First-principles data

chalcopyrite ZnSnAs₂; mBJ; calculated band gap 0.78 eV; vs expt.: band gap 0.73 eV (chalcopyrite, at Γ)